Calculated properties

Compound & Case & Functional & Remark & log₁₀ of the upper-bound high-pressure-limit rate coefficient in s⁻¹ at 200 °C & log₁₀ of the upper-bound high-pressure-limit rate coefficient in s⁻¹ at 300 °C & log₁₀ of the upper-bound high-pressure-limit rate coefficient in s⁻¹ at 400 °C \\
\hline
gas-phase reaction ScEt3 → ScEt2 + Et & - & a collision-limit estimate on PBE0-D3(BJ) & not checked against measurements & -10.4 & -5.2 & -1.6 \\
the gas-phase reaction SiCl2(NH2Me) → SiCl2 + MeNH2 & - & a collision-limit estimate on r2SCAN-D4//PBE0-D3(BJ) & not checked against measurements & 5.6 & 7.7 & 9.2 \\
gas-phase reaction GaMe2(SiH3) → GaMe2 + SiH3 & - & a collision-limit estimate on CCSD(T)//PBE0-D3(BJ) & not checked against measurements & -14.5 & -8.9 & -5.0 \\
gas-phase reaction GaMe2Br → GaMe2 + Br & - & a collision-limit estimate on r2SCAN-D4//PBE0-D3(BJ) & not checked against measurements & -27.3 & -19.7 & -14.3 \\
gas-phase reaction Cr(iPr-amd)3 → Cr(iPr-amd)2 + iPr-amd & iPr-amd: N,N'-diisopropylacetamidinato & a collision-limit estimate on r2SCAN-D4//PBE0-D3(BJ) & not checked against measurements & -11.2 & -5.3 & -1.1 \\
gas-phase reaction Mo(C4H6)(CO)4 → Mo(CO)4 + butadiene & C4H6: butadiene & a collision-limit estimate on CCSD(T)//PBE0-D3(BJ) & not checked against measurements & -4.2 & -0.1 & 2.9 \\
gas-phase reaction GeCl3(acac) → GeCl2(acac) + Cl & acac: acetylacetonato & a collision-limit estimate on ωB97M(2)//PBE0-D3(BJ) & not checked against measurements & -20.8 & -14.2 & -9.6 \\
the gas-phase reaction InMe2(iPr-amd) → InMe2 + iPr-amd & iPr-amd: N,N'-diisopropylacetamidinato & a collision-limit estimate on PBE0-D3(BJ) & not checked against measurements & -18.1 & -11.3 & -6.6 \\
gas-phase reaction LaCp2(OH) → LaCp2 + OH & - & a collision-limit estimate on ωB97M(2)//PBE0-D3(BJ) & not checked against measurements & -40.9 & -30.9 & -23.9 \\
gas-phase reaction Ti(vinyl)Cl3 → TiCl3 + vinyl & - & a collision-limit estimate on ωB97M-V//PBE0-D3(BJ) & not checked against measurements & -7.1 & -2.7 & 0.5 \\
gas-phase reaction Sb(NEtMe)3 → Sb(NEtMe)2 + NEtMe & - & a collision-limit estimate on PBE0-D3(BJ) & not checked against measurements & -2.8 & 1.3 & 4.2 \\
gas-phase reaction [Ga(NEt2)]2 → 2 Ga(NEt2) & - & a collision-limit estimate on CCSD(T)//PBE0-D3(BJ) & not checked against measurements & 9.6 & 11.3 & 12.4 \\
gas-phase reaction InMe2Cl → InMeCl + Me & - & a collision-limit estimate on CCSD(T)//PBE0-D3(BJ) & not checked against measurements & -10.5 & -5.5 & -1.9 \\
the gas-phase reaction Se(CF3)Cl → SeCl + CF3 & - & a collision-limit estimate on r2SCAN-D4//PBE0-D3(BJ) & not checked against measurements & -7.3 & -2.8 & 0.3 \\
gas-phase reaction [LaEt3]2 → 2 LaEt3 & - & a collision-limit estimate on r2SCAN-D4//PBE0-D3(BJ) & not checked against measurements & -1.4 & 2.1 & 4.6 \\
the gas-phase reaction Pd(dmap)2 → Pd(dmap) + dmap & dmap: 1-dimethylamino-2-propoxo & a collision-limit estimate on r2SCAN-D4//PBE0-D3(BJ) & not checked against measurements & -20.5 & -13.0 & -7.7 \\